Simulation summary

r2SCAN meta-GGA predicts that Ti6FeNi in I4/mmm has a magnetic moment of 0.00 Bohr magnetons per atom. r2SCAN meta-GGA predicts that CaEu2TaO6 in P21/c has an average Bader volume of Ca of 11.1 Å3, an average Bader volume of Eu of 16.5 Å3, an average Bader volume of Ta of 8.9 Å3 and an average Bader volume of O of 13.9 Å3.